Calculations on HfIn4Ir5 (P4/mmm) with r²SCAN yield a density ρ of 15.66 g/cm³, a ⟨dNN⟩ of 2.798 Å, a lattice parameter along the a axis of 3.084 Å, a unit-cell edge length c of 17.83 Å and a mean distance d_avg of the 8 nearest atoms from the In site of 2.825 Å.
Calculations on Cd3O6Y2 (R3m) (using the Mg3Y2O6 cell parameters) with GGA-PBEsol yield a hole effective mass mh* harmonically averaged over directions of 0.781 mₑ.
With r²SCAN, we obtain for CrFe5In2 (I4/mmm) (remark: doubtful) a lowest ω_opt(Γ) (< 0 if imaginary) of 53.47 cm^-1.
Calculations on Ti3Mo5 (P4/mmm) (+2.4% biaxial strain in the (110) plane) with HSE (remark: doubtful) yield a strain energy Es of 9.224 meV atom⁻¹.
Calculations on AgCu5Ni2 (C2/m) ((010)-plane biaxial strain: +1%) with GGA-PBEsol yield a max. atomic spin moment ms of 0.052 μB and an avg. in-plane stress (+ = tension) of 2.759 GPa.
Calculations on Bi2GaIn (Ama2) with GGA-PBEsol yield a ΔHf of 0.07 eV atom⁻¹.
Calculations on Al3Ru4Ta (P4/mmm) with GGA-PBEsol (remark: without LO-TO splitting) yield a maximum zone-center phonon frequency (no LO-TO splitting) of 352 cm^-1.
Calculations on NiFe3O6 (Cmmm) (-4.5% uniaxial strain along [001]) with r²SCAN yield a max. atomic spin moment ms of 3.848 μB and a uniaxial stress σ (positive in tension) of -12.62 GPa.
Calculations on PdIn3 (Pmmn) with PET-OMat-S (machine-learned potential) (remark: without LO-TO splitting) yield a maximum zone-center phonon frequency (no LO-TO splitting) of 166 cm^-1.
With r²SCAN, we obtain for La2NbO8Ta (C2) ((100)-plane biaxial strain: -0.8%) an electron band mass of 2.98 mₑ.
Calculations on Ti3B2O (C2/m) with GGA-PBEsol yield a lowest ω_opt(Γ) (< 0 if imaginary) of 231.6 cm^-1.
With r²SCAN, we obtain for Zn2Sn2GeO8 (C2/m) a lattice parameter along the a axis of 11.02 Å, a b of 3.126 Å, a unit-cell edge length c of 10.36 Å, a density ρ of 5.807 g/cm³, a ⟨dNN⟩ of 1.944 Å and a lattice angle β of the conventional cell of 114.2 deg.